DFT results

The (20-1) facet of monoclinic MnIr2 (space group Cm, no. 8) was studied in RPBE, where its RPBE ΔE_ads(*H) equals -0.64 eV, its RPBE ΔE_ads(*S) equals -1.924 eV and its difference in energy of adsorption (H minus S) at the GGA-RPBE level equals 1.29 eV.